First-principles data

Calculations on the V_Al–Cl complex in AlTi2C (space group P63/mmc, no. 194) (6 Ti and 6 Al around the chlorine atom) with r2SCAN yield a minimum Cl-Ti distance of 2.60 angstrom, a minimum Cl-Al distance of 3.33 angstrom and a Cl–vacancy distance (vacancy on the nearest ideal Al site) of 0.35 angstrom.